At the a learned potential, which relaxed it where DFT didn't level, Ba$_{2}$Ag$_{2}$O (P$\bar{3}$m1) shows a MLIP equilibrium volume V$_{0}$ of 27.03 Å^3/atom, a MLIP formation energy of the MLIP-relaxed structure of -0.991 eV atom⁻¹ and an energy above hull after MLIP-only relaxation of 301 meV/atom. According to hybrid DFT (HSE06), portlandite (calcium dihydroxide) has a calculated E$_{g}$ of 6.13 eV. According to DFT (r2SCAN), sodium bis(oxalate)borate (NaBC$_{4}$O$_{8}$) (I$\bar{4}$2m) has a density ρ of 2.12 g/cc, an E$_{compound}$ − E$_{competing}$ phases of 86 meV/atom and an atomisation energy per atom of 5.83 eV atom⁻¹. At the r²SCAN+rVV10 level, silver aluminium diselenide (AgAlSe$_{2}$) (P$\bar{4}$m2) shows an E$_{form}$ of -0.68 eV atom⁻¹. According to r²SCAN+rVV10, TlAsTe$_{2}$ (R$\bar{3}$m) (remark: without LO-TO splitting) has a highest phonon wavenumber at q = 0 (without LO–TO splitting) of 160 cm-1. According to time-dependent r²SCAN, Re$_{2}$Al (I4/mmm) has an energy of the dominant peak in the electron energy-loss spectrum from time-dependent DFT of 25.6 eV. At the r²SCAN+rVV10 level, BiSF (P2$_{1}$2$_{1}$2$_{1}$) shows a magnetization M of 0.00 μB/atom. According to isotropic Eliashberg theory in PBEsol, Ti$_{6}$AuIn (Pm$\bar{3}$) has an isotropic Migdal–Eliashberg critical temperature of 1.7 K.